First-principles data

formula	symmetry	method	remark	CaMg2Zn3–CaIn2Zn3 mixing energy (P4/mmm endmembers as reference) [meV/atom]
CaMgInZn3	I4/mmm, no. 139	PET-OMAD-S (machine-learned potential)	doubtful: the cell and its end members may not have kept one structure	-9.274
Ca2Mg3InZn6	I4mm, no. 107	r²SCAN	doubtful: the cell and its end members may not have kept one structure	-3.168